Simulation summary

Calculations on Pd8TeS (P-4, No. 81) ((001)-plane biaxial strain: -2.4%) with CHGNet 0.3.0 (machine-learned potential) yield a softest optical mode frequency at q = 0 (negative if unstable) of 27.32 1/cm.
Calculations on Al2SiO5 (Cmcm, No. 63) with r2SCAN yield a softest optical mode frequency at q = 0 (negative if unstable) of 154.0 1/cm, a mean high-frequency relative permittivity of 2.947 and an isotropically averaged refractive index n(λ → ∞) of 1.717. As measured, Al2SiO5 (sillimanite, Pnma) has a refractive index of 1.66 (at 589 nm, average over directions).
Calculations on Zr3N2 (R-3m, No. 166) ([1-100] axis strained uniaxially by -2.4%) with PBEsol yield a softest optical mode frequency at q = 0 (negative if unstable) of 114.8 1/cm.
With PBEsol, we obtain for Co8B3C (P422) a softest optical mode frequency at q = 0 (negative if unstable) of -247.9 1/cm.